First-principles data

formula, system, theory, remark, peak cross-section of the O K-edge absorption (1st of 2 peaks) [Mb], peak cross-section of the O K-edge absorption (2nd of 2 peaks) [Mb]
amorphous indium gallium zinc oxide with an atomic ratio of In:Ga:Zn = 2:1:1, "O atom (neighbours Zn at 1.96 Å (which has 4 O), In at 2.10 Å (6 O), In at 2.12 Å (5 O), In at 2.30 Å (6 O)), defect-free, quenched sample 4, 1 eV broadening, energy scale calibrated to ZnO's measured peak", LAK with a full core hole on r2SCAN geometries, not checked against measurements; a learned potential made the glass, 0.95, 0.84